r2SCAN meta-GGA gives a (110) slab of Co5Ni4 in I4/mmm a workfunction of 4.59 eV.
r2SCAN meta-GGA gives the (102) surface of HfTiRh2 in P4/mmm a workfunction of 4.16 eV.
r2SCAN meta-GGA predicts that a (101) slab of L10 NiPt in P4/mmm has a workfunction of 4.99 eV.
r2SCAN meta-GGA predicts that a (100) slab of LaRh5Si2 in Immm has a workfunction of 4.21 eV.
r2SCAN+rVV10 gives the (111) surface of Sc2IrAg in Fm-3m a workfunction of 3.45 eV.
r2SCAN meta-GGA predicts that a (211) slab of ScTaRu2 in Fm-3m has a workfunction of 3.58 eV.
r2SCAN meta-GGA predicts that a (123) slab of Lu3Cu3Ga8 in Immm has a workfunction of 4.29 eV.
r2SCAN meta-GGA predicts that a (10-12) slab of AlHf4N3 in P63/mmc has a workfunction of 3.26 eV.
DFT (PBEsol) predicts that the (101) surface of MgPd2Ag in I4/mmm has a workfunction of 4.55 eV.
r2SCAN meta-GGA predicts that a (211) slab of HfVIr in Imma has a workfunction of 4.22 eV.
r2SCAN+rVV10 gives the (105) surface of Ta2Mo3 in I4/mmm a workfunction of 4.74 eV.
r2SCAN meta-GGA gives the (110) surface of AuCu3-type YIn3 in Pm-3m a workfunction of 3.94 eV.
r2SCAN meta-GGA gives a (023) slab of InV2O5 in Cmcm a workfunction of 4.29 eV.
r2SCAN+rVV10 predicts that a (121) slab of LaMg5Ga2 in Immm has a workfunction of 3.79 eV.
r2SCAN meta-GGA gives a (131) slab of Cr5B6 in Cmmm a workfunction of 5.03 eV.
r2SCAN meta-GGA predicts that a (10-11) slab of YGa2 in P6/mmm has a workfunction of 4.09 eV.